Cs2Hg3S4 (space group Ibam) was studied in r²SCAN and r²SCAN+rVV10, where its static εr equals 15.6. SnS2 (space group R-3m) was studied in r²SCAN and r²SCAN+rVV10, where its static εr equals 13.1. Experimentally, SnS2 (P-3m1) has a static permittivity of 17.8 (in the basal plane, infrared reflectivity). Within r2SCAN meta-GGA, orthorhombic NaClO4 (space group Cmcm) is found to have a static εr of 4.9. In experiments on NaClO4 (Cmcm), the static permittivity is 5.76 (298 K, at 1 kHz). Within r2SCAN meta-GGA, BeSnAsP (space group Cc) is found to have a static εr of 12.5.